{"formula": "AsMgPSn", "sg": "I2_12_12_1", "xc": "hybrid DFT (HSE06)", "calculated direct band gap [eV]": 1.72, "calculated energy gap including spin-orbit interaction [eV]": 1.66}